Simulation summary

crystal, space group, theory, remark, energy of formation [eV per atom]
CoBiS, Pmn21, LDA, -, -0.30
Br3Cs4Cu, "Cmmm, #65", vdW-DF2, -, -1.58
AgCaCuSi2, "I-4m2, #119", LDA, -, -0.37
ordered PtS0.5Se1.25Te0.25, "P3m1, #156", rVV10, -, -0.35
Ta2Co, I4/mcm, HSE06, doubtful: it includes the strain energy of another functional's geometry, -0.05
FIrS, "P3m1, #156", optPBE-vdW, -, -0.94
Ag3BiS4, "C2/m, #12", PBEsol, -, -0.13
HLiO3Y2, "Immm, #71", HSE06, -, -2.71
ordered Mg0.2Zn0.8Te0.4Se0.6, "Cm, #8", PBEsol, -, -0.65
Fe8Mo, "I4/mmm, #139", r2SCAN, doubtful, 0.07
ordered Ge0.75Si0.25, "R3m, #160", OFR2, doubtful: it includes the strain energy of another functional's geometry, 0.01
AgCuS4SnZn, "I-4, #82", r2SCAN, -, -0.54
OTi3, "R-3c, #167", SevenNet-0 (machine-learned potential), -, -1.34
IrPt2, "P-3m1, #164", HSE06, doubtful: it includes the strain energy of another functional's geometry, 0.06
ordered Ba0.5Sr0.5LaPt4, "Immm, #71", PBEsol, -, -0.80
ordered SrTe0.25Se0.75, "Pmmm, #47", LDA, doubtful: it includes the strain energy of another functional's geometry, -2.00